DFT results

compound	space group	case	method	result
orthorhombic germanium selenide	-	substitutional tin impurity at the germanium site (SnGe)	DFT-HSE06	distance between Sn and its nearest neighbor Se in the 0 charge state 2.72 Å; off-center displacement of Sn (charge state 0) 0.19 Å
zinc-blende ZnSe	F-43m	Sn on Zn's site	DFT-r2SCAN	distance between Sn and its nearest neighbor Se in the +2 charge state 2.54 Å; off-center displacement of Sn (charge state +2) 0.03 Å
2H-WSe2	P63/mmc	Sn on W's site	r2SCAN+rVV10	distance between Sn and its nearest neighbor Se in the +1 charge state 2.64 Å; off-center displacement of Sn (charge state +1) 0.11 Å; distance between Sn and its nearest neighbor Se in the -1 charge state 2.61 Å; off-center displacement of Sn (charge state -1) 0.17 Å; distance between Sn and its nearest neighbor Se in the -2 charge state 2.62 Å; off-center displacement of Sn (charge state -2) 0.05 Å
cristobalite-like germanium diselenide	I-42d	substitutional tin impurity at the germanium site (SnGe)	DD-RSH-CAM	distance between Sn and its nearest neighbor Se in the 0 charge state 2.52 Å; off-center displacement of Sn (charge state 0) 0.01 Å; distance between Sn and its nearest neighbor Se in the -2 charge state 2.70 Å; off-center displacement of Sn (charge state -2) 0.66 Å